First-principles data

| Crystal | Space group | Case | Method | Result |
|---|---|---|---|---|
| Ba4SeTe3 | Cmmm | - | HSE06 | lattice parameter a 9.829 Å; unit cell dimension b 13.89 Å; unit-cell edge length c 4.907 Å; volumetric mass density 5.012 g/cm3; mean distance to the closest neighbouring atom 3.438 Å |
| KLi₂VSe₄ | No. 121 | - | PET-MAD-S 1.6+D3(BJ) (machine-learned potential) | B_0 28 GPa |
| CsHO | No. 36 | -3% biaxial strain in the (001) plane | evGW0@r2SCAN | theoretical minimum direct band gap 6.674 eV |
| ordered Sn₀.₅Si₀.₅O₂ | No. 65 | +2% biaxial strain in the (010) plane | r²SCAN | lattice parameter a 6.379 Å; unit cell dimension b 6.399 Å; unit-cell edge length c 3.009 Å; volumetric mass density 5.699 g/cm3; mean distance to the closest neighbouring atom 1.865 Å; smallest first-neighbour distance of silicon 1.790 Å |